Crystal	Symmetry	Functional	Fermi-level density of states [per eV per atom]
V$_{3}$Cr$_{8}$Al	P3m1	r2SCAN	0.61